First-principles data

intermetallic ZrAuAl2 in Cmcm by DFT-r2SCAN (remark: metallic, and in good metals electrons carry most of the heat) -> ratio of bulk to shear moduli (K/G) 2.36, longitudinal acoustic velocity 5.05 km s⁻¹, shear wave velocity 2.63 km s⁻¹, mean sound velocity vm 2.94 km s⁻¹, Debye temp. 336 K, minimum phonon thermal conductivity 0.84 W m⁻¹ K⁻¹
Cu3NbSe2S2 in Cmm2 by DFT-r2SCAN -> ratio of bulk to shear moduli (K/G) 1.55, longitudinal acoustic velocity 3.97 km s⁻¹, shear wave velocity 2.34 km s⁻¹, mean sound velocity vm 2.59 km s⁻¹, Debye temp. 277 K, minimum phonon thermal conductivity 0.62 W m⁻¹ K⁻¹
intermetallic MgRhZn in Amm2 by DFT-r2SCAN (remark: metallic, and in good metals electrons carry most of the heat) -> ratio of bulk to shear moduli (K/G) 2.08, longitudinal acoustic velocity 5.22 km s⁻¹, shear wave velocity 2.83 km s⁻¹, mean sound velocity vm 3.16 km s⁻¹, Debye temp. 385 K, minimum phonon thermal conductivity 1.0 W m⁻¹ K⁻¹
K2(HCO3)F·H2O in P21/m by DFT-r2SCAN -> ratio of bulk to shear moduli (K/G) 3.64, longitudinal acoustic velocity 4.31 km s⁻¹, shear wave velocity 1.93 km s⁻¹, mean sound velocity vm 2.18 km s⁻¹, Debye temp. 278 K, minimum phonon thermal conductivity 0.84 W m⁻¹ K⁻¹
Y2Co2SnSiC in Cm by DFT-r2SCAN (remark: metallic, and in good metals electrons carry most of the heat) -> ratio of bulk to shear moduli (K/G) 1.77, longitudinal acoustic velocity 5.53 km s⁻¹, shear wave velocity 3.14 km s⁻¹, mean sound velocity vm 3.49 km s⁻¹, Debye temp. 405 K, minimum phonon thermal conductivity 1.0 W m⁻¹ K⁻¹
scandium nickel germanide (Sc2Ni2Ge) in C2/c by DFT-r2SCAN (remark: metallic, and in good metals electrons carry most of the heat) -> ratio of bulk to shear moduli (K/G) 2.95, longitudinal acoustic velocity 5.48 km s⁻¹, shear wave velocity 2.65 km s⁻¹, mean sound velocity vm 2.98 km s⁻¹, Debye temp. 355 K, minimum phonon thermal conductivity 0.96 W m⁻¹ K⁻¹
KNaSO4 in P3m1 by DFT-r2SCAN -> ratio of bulk to shear moduli (K/G) 1.93, longitudinal acoustic velocity 5.01 km s⁻¹, shear wave velocity 2.77 km s⁻¹, mean sound velocity vm 3.09 km s⁻¹, Debye temp. 383 K, minimum phonon thermal conductivity 1.0 W m⁻¹ K⁻¹
intermetallic NiRh6Zn in C2/m by DFT-r2SCAN (remark: metallic, and in good metals electrons carry most of the heat) -> ratio of bulk to shear moduli (K/G) 2.11, longitudinal acoustic velocity 5.89 km s⁻¹, shear wave velocity 3.18 km s⁻¹, mean sound velocity vm 3.55 km s⁻¹, Debye temp. 445 K, minimum phonon thermal conductivity 1.2 W m⁻¹ K⁻¹
indium vanadium oxide (In2VO5) in Pna2_1 by r²SCAN+U -> ratio of bulk to shear moduli (K/G) 2.26, longitudinal acoustic velocity 6.78 km s⁻¹, shear wave velocity 3.57 km s⁻¹, mean sound velocity vm 4.00 km s⁻¹, Debye temp. 524 K, minimum phonon thermal conductivity 1.5 W m⁻¹ K⁻¹
intermetallic La5YBi6 in C2/m by r²SCAN+rVV10 (remark: metallic, and in good metals electrons carry most of the heat) -> ratio of bulk to shear moduli (K/G) 1.73, longitudinal acoustic velocity 3.47 km s⁻¹, shear wave velocity 1.98 km s⁻¹, mean sound velocity vm 2.20 km s⁻¹, Debye temp. 199 K, minimum phonon thermal conductivity 0.38 W m⁻¹ K⁻¹
lanthanum titanium oxide (LaTiO3) in R-3c by r²SCAN+U -> ratio of bulk to shear moduli (K/G) 2.59, longitudinal acoustic velocity 6.60 km s⁻¹, shear wave velocity 3.33 km s⁻¹, mean sound velocity vm 3.74 km s⁻¹, Debye temp. 479 K, minimum phonon thermal conductivity 1.4 W m⁻¹ K⁻¹
intermetallic Sc4AgIn2Ga in R-3m by DFT-r2SCAN (remark: metallic, and in good metals electrons carry most of the heat) -> ratio of bulk to shear moduli (K/G) 2.86, longitudinal acoustic velocity 4.46 km s⁻¹, shear wave velocity 2.18 km s⁻¹, mean sound velocity vm 2.45 km s⁻¹, Debye temp. 265 K, minimum phonon thermal conductivity 0.65 W m⁻¹ K⁻¹
intermetallic GdRu2Al10 in Cmcm by DFT-r2SCAN (remark: metallic, and in good metals electrons carry most of the heat) -> ratio of bulk to shear moduli (K/G) 1.58, longitudinal acoustic velocity 6.75 km s⁻¹, shear wave velocity 3.96 km s⁻¹, mean sound velocity vm 4.39 km s⁻¹, Debye temp. 517 K, minimum phonon thermal conductivity 1.3 W m⁻¹ K⁻¹
intermetallic Nb7Mo in I4/mmm by DFT-r2SCAN (remark: metallic, and in good metals electrons carry most of the heat) -> ratio of bulk to shear moduli (K/G) 9.99, longitudinal acoustic velocity 4.87 km s⁻¹, shear wave velocity 1.45 km s⁻¹, mean sound velocity vm 1.65 km s⁻¹, Debye temp. 189 K, minimum phonon thermal conductivity 0.64 W m⁻¹ K⁻¹
magnesium manganese selenide (Mg4MnSe5) in Cm by r²SCAN+rVV10 -> ratio of bulk to shear moduli (K/G) 3.12, longitudinal acoustic velocity 4.57 km s⁻¹, shear wave velocity 2.17 km s⁻¹, mean sound velocity vm 2.44 km s⁻¹, Debye temp. 246 K, minimum phonon thermal conductivity 0.57 W m⁻¹ K⁻¹
yttrium zinc silicide (YZnSi) in P6_3/mmc by DFT-r2SCAN -> ratio of bulk to shear moduli (K/G) 1.36, longitudinal acoustic velocity 5.93 km s⁻¹, shear wave velocity 3.62 km s⁻¹, mean sound velocity vm 3.99 km s⁻¹, Debye temp. 442 K, minimum phonon thermal conductivity 1.0 W m⁻¹ K⁻¹
Sc8P3NS3 in R-3m by DFT-r2SCAN (remark: metallic, and in good metals electrons carry most of the heat) -> ratio of bulk to shear moduli (K/G) 1.42, longitudinal acoustic velocity 7.44 km s⁻¹, shear wave velocity 4.49 km s⁻¹, mean sound velocity vm 4.96 km s⁻¹, Debye temp. 559 K, minimum phonon thermal conductivity 1.3 W m⁻¹ K⁻¹
yttrium aluminum vanadium sulfide (Y3AlVS7) in P6_3 by DFT-r2SCAN -> ratio of bulk to shear moduli (K/G) 1.63, longitudinal acoustic velocity 5.59 km s⁻¹, shear wave velocity 3.25 km s⁻¹, mean sound velocity vm 3.60 km s⁻¹, Debye temp. 391 K, minimum phonon thermal conductivity 0.89 W m⁻¹ K⁻¹
YSc2MgZn4 in R-3m by DFT-r2SCAN (remark: metallic, and in good metals electrons carry most of the heat) -> ratio of bulk to shear moduli (K/G) 2.07, longitudinal acoustic velocity 4.81 km s⁻¹, shear wave velocity 2.61 km s⁻¹, mean sound velocity vm 2.91 km s⁻¹, Debye temp. 323 K, minimum phonon thermal conductivity 0.78 W m⁻¹ K⁻¹
sodium magnesium arsenide (NaMgAs) in P4/nmm by DFT-r2SCAN -> ratio of bulk to shear moduli (K/G) 1.61, longitudinal acoustic velocity 4.76 km s⁻¹, shear wave velocity 2.77 km s⁻¹, mean sound velocity vm 3.08 km s⁻¹, Debye temp. 323 K, minimum phonon thermal conductivity 0.71 W m⁻¹ K⁻¹
bismuth aluminum oxide (BiAlO3) in R3m by DFT-r2SCAN -> ratio of bulk to shear moduli (K/G) 1.99, longitudinal acoustic velocity 5.11 km s⁻¹, shear wave velocity 2.80 km s⁻¹, mean sound velocity vm 3.13 km s⁻¹, Debye temp. 416 K, minimum phonon thermal conductivity 1.2 W m⁻¹ K⁻¹
K3Co(NO2)6 in Fm-3 by r²SCAN+U -> ratio of bulk to shear moduli (K/G) 1.75, longitudinal acoustic velocity 4.24 km s⁻¹, shear wave velocity 2.41 km s⁻¹, mean sound velocity vm 2.68 km s⁻¹, Debye temp. 340 K, minimum phonon thermal conductivity 0.91 W m⁻¹ K⁻¹
yttrium rhodium gallium silicide (Y3Rh9Ga3Si2) in P-62m by DFT-r2SCAN (remark: metallic, and in good metals electrons carry most of the heat) -> ratio of bulk to shear moduli (K/G) 2.75, longitudinal acoustic velocity 5.28 km s⁻¹, shear wave velocity 2.62 km s⁻¹, mean sound velocity vm 2.94 km s⁻¹, Debye temp. 349 K, minimum phonon thermal conductivity 0.93 W m⁻¹ K⁻¹
intermetallic V2Pd6Cu in Fmmm by DFT-r2SCAN (remark: metallic, and in good metals electrons carry most of the heat) -> ratio of bulk to shear moduli (K/G) 2.66, longitudinal acoustic velocity 5.06 km s⁻¹, shear wave velocity 2.53 km s⁻¹, mean sound velocity vm 2.84 km s⁻¹, Debye temp. 348 K, minimum phonon thermal conductivity 0.96 W m⁻¹ K⁻¹